First-principles data

We ran DFT-PBEsol on MgCd2ZnO4 (space group R3m) and found that its cell parameter a is 3.371 Å, its c is 34.02 Å, its D_calc is 5.633 g/cm^3 and its ⟨dNN⟩ is 2.021 Å.